ordered In0.5Al0.5P0.5As0.5 [Pmm2, orthorhombic], (001)-plane biaxial strain: -3%
functional: PBEsol
longest P bond length in the first coordination shell: 2.523 Å
ε_zz (z normal to the (001) plane): 3.164 %

MnPS3 [C2/m, monoclinic], (001)-plane biaxial strain: +1%
functional: rev-vdW-DF2
longest P bond length in the first coordination shell: 2.206 Å
ε_zz (z normal to the (001) plane): -0.396 %

AlGa3In2P6 [Cm, monoclinic], (100)-plane biaxial strain: +0.8%
functional: PBEsol
longest P bond length in the first coordination shell: 2.545 Å
ε_zz (z normal to the (100) plane): -0.515 %

WMoP2I2 [Pmc21], -4.5% biaxial strain in the (010) plane
functional: r2SCAN+D3(BJ)
longest P bond length in the first coordination shell: 2.812 Å
ε_zz (z normal to the (010) plane): 1.733 %

Sr3P4 [Fdd2], +1.5% uniaxial strain along [001]
functional: PBEsol
longest P bond length in the first coordination shell: 2.300 Å
strain averaged over the two transverse directions: -0.357 %

Pb2P2O7 [P21/c], +3% biaxial strain in the (001) plane
functional: PBEsol
longest P bond length in the first coordination shell: 1.599 Å
ε_zz (z normal to the (001) plane): -0.457 %

ordered Ga0.5Al1.5BP3 [Cm, monoclinic], (100)-plane biaxial strain: -4.5%
functional: PBE
longest P bond length in the first coordination shell: 2.380 Å
ε_zz (z normal to the (100) plane): 2.916 %

GaPN2O [Cm, monoclinic], (001)-plane biaxial strain: +3%
functional: PBEsol
longest P bond length in the first coordination shell: 1.704 Å
ε_zz (z normal to the (001) plane): -0.916 %